Simulation summary

formula  space group  theory  remark  mixing energy relative to NaLaO$_2$ and NaLuO$_2$ in the I41/amd structure [meV per atom]
Na2LaLuO4  I-4m2  PBEsol  doubtful: it includes the strain energy of another functional's geometry  20.16